formula; space group; case; theory; remark; result; expt.
rhombohedral indium aluminum oxide InAlO3; No. 161; -; r²SCAN; -; calculated E_gap 3.10 eV; -
trigonal Ga4Al2N5P; No. 156; -; GGA-PBE; -; density of electronic states g(E) within roughly 0.4 eV on either side of the Fermi level 0.049 states/eV per atom; -
zinc-blende InSb; -; germanium on the antimony site, 1-in-16 replacement; GGA-PBE; -; "a-axis lattice constant 6.605 Å; mean dopant-site bond length (CN = 4) 2.675 Å; relative change in volume per atom -1.345 %"; -
orthorhombic ordered Ge0.5Si0.5O2; No. 31; (100) surface plane, 5.6 Å thick layer; GGA-PBEsol; -; EA 5.15 eV; -
tetragonal ordered Mg0.8Cd0.2S; No. 119; (100) surface plane, 6.0 Å thick layer; GGA-PBEsol; -; "average distance from each atom to its closest neighbor 2.404 Å; distance between the top and bottom atomic planes of the slab 4.401 Å; minimum atomic pair distance r_min 2.365 Å"; -
trigonal vanadium selenide VSe2; No. 164; sheet, 4 ML; LDA; not the ground state; "density of electronic states g(E) within roughly 0.2 eV on either side of the Fermi level 0.770 states/eV per atom; maximum spin magnetic moment on a single atom 0.002 Bohr magnetons"; -
pyrite-type PtBi2; -; neutral bismuth self-interstitial, 24 atoms/cell; GGA-PBEsol; -; largest host-atom relaxation distance 1.862 Å; -
TiTaRu2; P4/mmm; -; LDA; -; density of electronic states g(E) within roughly 0.4 eV on either side of the Fermi level 1.045 states/eV per atom; -
Hf2ZrCN2; P3m1; neutral Hf vacancy (next to 3 C and 3 N), 24-atom cell; GGA-PBEsol; -; density of electronic states g(E) within roughly 0.4 eV on either side of the Fermi level 0.167 states/eV per atom; -
cinnabar CdTe; P3121; (10-10) surface, 5.2 Å film; r²SCAN; -; EA 3.94 eV; CdTe (zinc blende, F-43m): electron affinity = 4.28 eV (300 K)
tetragonal IrRhAl2 intermetallic; No. 123; neutral missing iridium atom, 32-atom cell, μ_i = μ_i(pure element); GGA-PBEsol; -; E_f 1.63 eV; -
tetragonal Co2ZnSn intermetallic; No. 123; -; MACE-MPA-0 (machine-learned potential); -; formation energy 0.04 eV atom⁻¹; -
monoclinic ordered LaGa0.5Al0.5O3; No. 12; neutral aluminum-on-gallium antisite defect, 40 atoms/cell; GGA-PBEsol; -; "calculated width of the largest electronic gap close to E_F 3.824 eV; calculated energy of the lowest unoccupied state relative to the highest occupied state 3.824 eV"; -
GaScN2; P-4m2; -; HSEsol; -; "calculated width of the largest electronic gap close to E_F 2.937 eV; calculated energy of the lowest unoccupied state relative to the highest occupied state 2.937 eV"; -
monoclinic AlB3N2P2; No. 8; (010) surface plane, 4.6 Å thick layer; HSE06@PBE; -; calculated E_gap 1.31 eV; -
monoclinic PtNi3Ge2Si2; No. 6; copper on the nickel site (site 6 of 6), 16.7% Cu-doped; GGA-PBEsol; -; density of electronic states g(E) within roughly 0.4 eV on either side of the Fermi level 0.327 states/eV per atom; -
PdAuAl4; R-3m; (11-20) surface, 6.4 Å film; PW91; doubtful: it includes the strain energy of another functional's geometry; surface formation energy 1.18 J m-2; -
monoclinic ordered Ga1.5Al0.5NP; No. 8; (010) surface plane, 7.0 Å thick layer; r2SCAN+D3(BJ); -; EA 3.61 eV; -
monoclinic ordered Ge0.75Si0.25O2; No. 12; neutral interstitial hydrogen, 36-atom cell, μ_i = μ_i(pure element); GGA-PBE; doubtful: it includes the strain energy of another functional's geometry; E_f 2.53 eV; -
monoclinic ordered Hf0.5Ti0.5NBr0.75Cl0.25; No. 6; -; PBE+D3(BJ); doubtful; orientationally averaged effective hole mass (harmonic average) 0.458 m_0; -
CdZn3O4; P3m1; (11-20) surface, 6.7 Å film; LDA; -; EA 5.29 eV; -
rhombohedral yttrium aluminum oxide YAlO3; No. 146; phosphorus on the oxygen site (next to 2 Al), 16.7% P-doped; GGA-PBE; -; "net spin magnetization integrated over the cell 1 Bohr magnetons; maximum spin magnetic moment on a single atom 0.423 Bohr magnetons"; -
orthorhombic ordered W0.5Mo0.5; No. 74; (001) surface plane, 17.8 Å thick layer; LDA (VWN); -; density of electronic states g(E) within roughly 0.2 eV on either side of the Fermi level 0.646 states/eV per atom; -
LaNiBP; P4/nmm; -; GGA-PBEsol; -; mean atomic volume 16.0 Å3/atom; -